When the reaction HfCp(NMe2)3 → Hf(C5H5)(NMe2)2* + NMe2* (HfCp(NMe2)3 = (cyclopentadienyl)tris(dimethylamido)hafnium) at a full inhibitor layer of trimethylamine (bound by NMe3 → C3H8N* + ½ H2; 3.4 per nm²) on clean W(110) surface (1.48 nm² supercell, gas pressure 10 Pa) is calculated with transition-state theory on rev-vdW-DF2//r2SCAN+rVV10 (remark: not checked against measurements; from a constrained structure, not a true saddle; the final products' energy is unknown; with estimated vibrations), the log10 of the net rate per site in s⁻¹ at 150 °C, for this reaction in the absence of competing ones is -47.2, the log10 of the net rate per site in s⁻¹ at 250 °C, for this reaction in the absence of competing ones is -39.5 and the log10 of the net rate per site in s⁻¹ at 350 °C, for this reaction in the absence of competing ones is -34.3.
We ran G₀W₀@r2SCAN + r2SCAN relaxation energies on a palladium interstitial defect (Pd<sub>i</sub>) in diamond (carbon) (remark: a lower state may be missing; not converged with the cell's size; less sure for a partly filled d or f shell; an unsure finite-size correction; the host's gap may be too narrow; not checked against measurements) and found that its (1+/2+) level relative to the valence band maximum is 0.69 eV.
When the reaction [C5HF6O2]* + RuO4 → [C5HF6O2]O2RuO2* at a full inhibitor layer of hexafluoroacetylacetone (enol) (bound by Hhfac + NH2* → C5HO2F6* + NH3; 1.7 per nm²) on amorphous Si<sub>3</sub>N<sub>4</sub> surface with 4.3 NH<sub>2</sub> nm⁻² and 4.3 NH nm⁻² (cell footprint 1.16 nm²) is calculated with r2SCAN+rVV10 (remark: not checked against measurements; its edge-sharing tetrahedra may be unusually reactive; one patch of a glass that a learned potential made; the slab has a lower form), the transition-state energy relative to the separated reactants is 0.02 eV and the E<sub>a</sub> from the adsorbed state is 0.51 eV.
We ran ωB97M(2)//PBE0-D3(BJ) on the gas-phase reaction ZrBr2 → ZrBr + Br (remark: not checked against measurements; a ground state's spin is unsure; spin-orbit coupling is treated only roughly) and found that its bond dissociation enthalpy at 298 K is 463.6 kJ/mol.
We ran r2SCAN+rVV10 on the short-circuited TaC(111)/Pca2_1-Hf<sub>0.5</sub>Zr<sub>0.5</sub>O<sub>2</sub>(001)/TaC(111) heterostructure with each electrode terminated by its C plane (8 cation planes thick, ordered alloy, rock-salt TaC strained to fit the film, single domain, polarization counted from cubic fluorite, planes counted from the interface that the polarization points away from) (remark: not checked against measurements; an electrode reconstructed; an interface reacted) and found that its local cation–anion polar displacement normal to the interface at cation plane 2 is 0.30 Å, its local cation–anion polar displacement normal to the interface at cation plane 3 is 0.32 Å, its local cation–anion polar displacement normal to the interface at cation plane 4 is 0.32 Å, its local cation–anion polar displacement normal to the interface at cation plane 5 is 0.33 Å, its local cation–anion polar displacement normal to the interface at cation plane 6 is 0.33 Å and its local cation–anion polar displacement normal to the interface at cation plane 7 is 0.33 Å.
We ran r2SCAN+rVV10 on a free-standing wurtzite (P6_3mc) AlN(0001) slab with 4 cation layers (2×2 supercell, 3 OH⁻ adsorbed on the positive surface and as many H⁺ on the negative surface per 33 Å² cell) (remark: not checked against measurements) and found that its CN_eff (cation layer 1 from the polarization's positive face) is 4.7, its CN_eff (cation layer 2 from the polarization's positive face) is 4.0, its CN_eff (cation layer 3 from the polarization's positive face) is 4.0 and its CN_eff (cation layer 4 from the polarization's positive face) is 3.9.
We ran r2SCAN+rVV10 on the reaction La-O + H2O → La-OH + H-O of one molecule with one La-O bond in LaAlO<sub>3</sub> in non-crystalline form (at one 2.5 Å bond picked as typical, with the attacked La bonded to 8 O, and the leaving O to 1 Al and 3 La at angles of 92°, 98° and 104° to the bond, at the transition state) (remark: a learned potential made the glass; other bonds change too; the attacked bond doesn't fully break; a higher saddle may lie on the way) and found that its La–O distance (attacked atom to leaving atom) is 2.68 Å, its distance of the molecule's oxygen atom from the attacked lanthanum atom is 2.56 Å, its distance between the O of the molecule and the transferred H is 1.28 Å and its internuclear distance r from the migrating H to the leaving-group O is 1.11 Å.
We ran r2SCAN+rVV10 on SiI4 adsorbed on Si(100)-(2×1), with one OH and one H on each dimer, and every OH on the same side of the row (coverage 0.85 per nm², intact) and found that its net QTAIM charge of the adsorbate is 0.06 e and its adsorbate-induced shift of the vacuum level is 0.00 eV.
We ran r2SCAN+rVV10//rev-vdW-DF2 on the reaction CoCl2* → CoCl* + Cl* on Al/Co-terminated CoAl(110) (remark: this method puts whole depositions too far uphill; the energy of spin polarization is rev-vdW-DF2's; the program warned about an electronic state; may be off by tenths of an eV, from the treatment of spin; the slab's lower magnetic state isn't used) and found that its Δ<sub>r</sub>E for separately adsorbed species is -0.42 eV.
We ran DD-r2SCAN on the fluorine-carbon pair (FO–CO) in bixbyite diindium trioxide in Ia-3, no. 206 (ground-state configuration in each charge state) (remark: the pair may not be bound; not checked against measurements) and found that its minimum eigenvalue of the elastic dipole tensor P(q = +3), electron chemical potential at the VBM (positive for a defect that expands the host) is 9.3 eV, its P<sub>2</sub> (principal elastic dipole components ordered P<sub>1</sub> ≤ P<sub>2</sub> ≤ P<sub>3</sub>, positive = expansive), q = +3, E<sub>F</sub> = E<sub>VBM</sub> is 19.8 eV and its P<sub>max</sub>(q = +3, E<sub>F</sub> = E<sub>VBM</sub>), largest eigenvalue of the elastic dipole tensor (positive = expansion) is 22.6 eV.
We ran ωB97X-D3(BJ) on the TS of the SiF<sub>3</sub> + H<sub>2</sub> abstraction channel in the gas-phase reaction of H atoms with SiHF<sub>3</sub> (on the doublet surface) and found that its imaginary frequency ν‡ (absolute value) is 1337 1/cm, its Σq_Hirshfeld (atoms of reactant 1) is 0.00 e and its α minus β electron population on the first reactant's atoms is 0.47.
We ran scalar-relativistic r2SCAN on the Kr–Ta pair (neutral atoms, isolated) (Kr → Ta (at rest), vs. E<sub>lab</sub>, classical scattering on the repulsive part of V(r), lowest state found) (remark: not checked against measurements) and found that its nuclear contribution to the stopping cross section at 146 eV is 323 eV Å², its nuclear contribution to the stopping cross section at 439 eV is 608 eV Å², its nuclear contribution to the stopping cross section at 1463 eV is 1130 eV Å² and its nuclear contribution to the stopping cross section at 4389 eV is 1880 eV Å².
When the gas-phase ion-pair formation e⁻ + AlCl(NMe2) → Al(NMe2)⁺ + Cl⁻ + e⁻ is calculated with ωB97M-V//ωB97X-D3(BJ) (remark: not checked against measurements; unsure, as CCSD(T) disagrees), the thermochemical onset at 0 K is 7.31 eV.
We ran PBEsol on Re<sub>3</sub>N in P-6m2, no. 187 (r2SCAN-relaxed structure) and found that its Sharvin conductance per unit area through the (0001) plane is 0.995 ×10¹⁵ S/m², its Sharvin conductance per unit area through the (10-10) plane is 0.732 ×10¹⁵ S/m², its Sharvin conductance per unit area through the (11-20) plane is 0.742 ×10¹⁵ S/m² and its Sharvin conductance per unit area through the (10-11) plane is 0.823 ×10¹⁵ S/m².
When an In atom (bonded to 6 O; 3.47 Å from the defect) at interstitial H (charge -1; as H on metal; nearest metals Zn at 1.6 Å, Zn at 1.7 Å, In at 3.0 Å, Zn at 3.3 Å and In at 3.4 Å) in non-crystalline In-Zn oxide of metal composition In:Zn = 2:1 is calculated with HSE06 on r2SCAN geometries (remark: such values missed their lab check, which had only other elements; a learned potential made the glass; usually not the lowest form at this charge), the C_Q (e²qQ/h) of ¹¹⁵In is -226 MHz.
We ran rev-vdW-DF2 on the reaction CH<sub>2</sub>C(O)CHC(CH)O* + O* → CH<sub>2</sub>C(O)CHC(C)O* + OH* on the Mo(111) surface (remark: this method missed its lab check) and found that its reaction barrier referenced to the separately adsorbed reactants is 1.04 eV.
When the gas-phase protolysis Rh(acac)3 + HI → Rh(acac)2I + Hacac (Hacac: acetylacetone (enol), acac: acetylacetonate) is calculated with PBE0-D3(BJ)//ωB97X-D3(BJ) (remark: the same calculation in ωB97M-V missed its lab check on activation energies), the enthalpic barrier at 298 K from infinitely separated reactants along the singlet reaction path is 67.6 kJ/mol.
We ran ωB97M(2)//PBE0-D3(BJ) on the gas-phase reaction Rh(MeCp)(CO)2 + NH3 → Rh(NH2)(CO)2 + MeCpH (remark: not checked against measurements; the saddle lies below the separated products; the barrier from the reactants' complex may be much higher) and found that its ΔH‡ (298 K), one step, relative to separated reactants is 138.4 kJ/mol.
When an In atom (bonded to 6 O; 3.92 Å from the defect) at an O vacancy holding two H (charge 0; as two H on metals; the missing O was bonded to 1 Ga and 2 Zn; nearest metals Zn at 1.5 Å, Zn at 2.7 Å, Zn at 2.8 Å, Zn at 3.5 Å and Ga at 3.5 Å) in am-InGaZnO<sub>4</sub> is calculated with LAK on r2SCAN geometries (remark: such values missed their lab check, which had only other elements; a learned potential made the glass; the structure isn't a minimum in HSE06; includes a lasting rearrangement of the glass), the C_Q (e²qQ/h) of ¹¹⁵In is 262 MHz.
We ran ωB97M-V//ωB97X-D3(BJ) on the gas-phase reaction CH3CH2SH + SiH(OSiH3)3 → H2 + Si(OSiH3)3(SCH2CH3) (second reactant: a molecular model of a hydride; surface modeled: silica) (remark: not checked against measurements) and found that its ΔH<sub>rxn</sub> at 298 K is -53.6 kJ/mol, its Gibbs free energy change for the reaction at 100 °C and 1 bar is -30.4 kJ/mol, its Gibbs free energy change for the reaction at 200 °C and 1 bar is -23.7 kJ/mol, its Gibbs free energy change for the reaction at 300 °C and 1 bar is -17.2 kJ/mol and its Gibbs free energy change for the reaction at 400 °C and 1 bar is -10.8 kJ/mol.
We ran r2SCAN on HSE06 geometries on the hydrogen-vacancy pair (H<sub>i</sub>–Va<sub>Si</sub>) in low quartz (silicon(IV) oxide) (charge -2, spin 1/2, about C1 symmetry, nucleus: O with 1 Si at 1.64 Å, with the most spin) (remark: in a test radical the isotropic part was over 25% off the all-electron value) and found that its isotropic ¹⁷O HFCC is -98.2 MHz and its anisotropic ¹⁷O hyperfine coupling constant b (A∥ = a + 2b) is -132 MHz.
We ran r2SCAN on Zr at the coincidence interface between Ru(0001) and β-Si<sub>3</sub>N<sub>4</sub>(0001) (solute coverage 1 atom per 1.58 nm², 25:3 coincidence cell, 30° rotation, Si<sub>3</sub>N<sub>4</sub> strained 2.6% and 2.6%) (remark: this method missed its lab check; an idealized interface, with no sites tried inside the Si3N4) and found that its change in ideal work of separation per segregant atom, Rice-Wang thermodynamic model, segregant on the Ru fracture surface (negative if embrittling) is 0.86 eV and its W<sub>sep</sub>(segregated) − W<sub>sep</sub>(clean), solute on the Ru free surface is 0.09 J m⁻².
When the Σ3 (110) twist grain boundary in rock-salt TiN is calculated with r2SCAN (remark: not checked against measurements), the grain boundary energy is 2.566 J m⁻² and the area-normalised excess volume is 0.82 Å.
When the gas-phase TS connecting the reactants HCl and Si(OCH<sub>3</sub>)(OSiH<sub>3</sub>)<sub>3</sub> with the products Si(OH)(OSiH<sub>3</sub>)<sub>3</sub> and CH<sub>3</sub>Cl (singlet path; second reactant: a molecular model of a methoxy group; surface modeled: silica) is calculated with ωB97X-D3(BJ), the imaginary frequency ν‡ (absolute value) is 587 1/cm and the Σq_Hirshfeld (atoms of reactant 1) is -0.21 e.
When the gas-phase dissociative ionization e⁻ + AlMe2(SiH3) → AlMe2⁺ + SiH3 + 2 e⁻ is calculated with CCSD(T)//ωB97X-D3(BJ) (remark: not checked against measurements), the thermochemical onset at 0 K is 9.21 eV.
When SiCl<sub>4</sub>(ads) → SiCl<sub>3</sub>(ads) + Cl(ads) on hexagonal MoSi<sub>2</sub>(10-11) (Si termination) is calculated with rev-vdW-DF2, the Si-Cl bond length in the transition state (breaking bond) is 2.24 Å, the rigid-slab imaginary frequency at the first-order saddle point, given as a positive number is 80 1/cm, the transition-state net Bader charge of the adsorbate is -0.32 e and the ZPE correction to E<sub>a</sub>,fwd is -0.03 eV.
When the gas-phase dissociation Mg(OH)(OtBu) → Mg(OH) + OtBu is calculated with PBE0-D3(BJ)//ωB97X-D3(BJ) (remark: not checked against measurements), the 0 K bond dissociation energy is 3.86 eV.
We ran ωB97M-V/C-PCM//B3LYP-D4 on aqueous-phase silicon–nitrogen bond scission by H<sub>3</sub>PO<sub>4</sub> in silicon oxynitride modeled as the Si(OSiH<sub>3</sub>)(NH<sub>2</sub>)<sub>2</sub>-NHSiH<sub>3</sub> cluster (explicit solvation by 3 further H2O, 1 mol dm⁻³ etchant, by an associative mechanism) (remark: this method missed its lab check) and found that its ΔG(separated reactants → adduct IM3) at 25 °C is -34.5 kJ/mol, its TS4 Gibbs energy ΔG referenced to the separate reactants at 25 °C (transfer of hydrogen) is 9.2 kJ/mol, its ΔG(INT4) vs. separated reactants (adduct, 25 °C) is -41.8 kJ/mol, its Gibbs free energy of the fifth transition state (Si–N bond cleavage) relative to the separated reactants at 25 °C is -11.5 kJ/mol and its free energy of the product complex with respect to the isolated reactants at 25 °C is -26.5 kJ/mol.
We ran B2GP-PLYP-D3(BJ)//ωB97X-D3(BJ) on the gas-phase dissociative electron attachment e⁻ + MoO2(acac)2 → MoO2(acac)⁻ + acac (acac: acetylacetonato) (remark: not checked against measurements; a ground state's spin is unsure) and found that its thermochemical onset at 0 K is 2.34 eV.
When the reaction RhF<sub>4</sub>(g) + e⁻ → RhF<sub>3</sub>(g) + F⁻(g) is calculated with CCSD(T)//ωB97X-D3(BJ) (remark: not checked against measurements), the thermochemical onset at 0 K is -0.66 eV.
We ran r2SCAN + transition-state theory with a kT/h prefactor on an N vacancy in the near-interface region of Si<sub>3</sub>N<sub>4</sub> on polar-face GaN (3.9 Å into the GaN from interface 1, the Ga face, (0001), of GaN against Si3N4, total charge +2, reaction: H in the N vacancy → the vacancy + H on a nearby anion) (remark: one path at one site in one model; a higher saddle may be missing; not checked against measurements) and found that its log10 of the forward rate constant (s⁻¹) from the ZPE-corrected barrier at 125 °C is -14.9 and its log10 of the forward rate constant (s⁻¹) from the ZPE-corrected barrier at 400 °C is -3.3.
When CH<sub>3</sub>NH* → CH<sub>3</sub>* + NH* on Si-terminated TaSi<sub>2</sub>(10-12) is calculated with rev-vdW-DF2 (remark: not checked against measurements; the surface itself rearranges), the Δ<sub>r</sub>E for separately adsorbed species is -0.72 eV.